First-principles data

r²SCAN+rVV10 gives the reaction Mo(NtBu)2(NMe2)2 → Mo(NtBu)2(NMe2)* + NMe2* (Mo(NtBu)2(NMe2)2 = bis(tert-butylimido)bis(dimethylamido)molybdenum) on bare (100) face of TiN (lateral cell area: 1.78 nm²) a Mo–N separation at the saddle point for the bond that breaks of 3.70 Å, a minimum possible magnitude of the transition state's imaginary frequency of 175 1/cm and a zero-point energy correction to the transition-state energy relative to the separated reactants of 0.02 eV. r²SCAN+rVV10 predicts that the reaction Mo(CO)6 → Mo(CO)5* + CO (neutral ligand's displacement) on β-Si3N4(0001) terminated with 6.0 NH2 and 6.0 NH groups per nm² (1.50 nm² slab cell) has a R(Mo-N) in the transition-state geometry, new bond of 3.19 Å, a transition-state interatomic distance of the Mo–C bond broken in the reaction of 2.92 Å and a lower bound on the imaginary mode frequency at the first-order saddle point of 107 1/cm.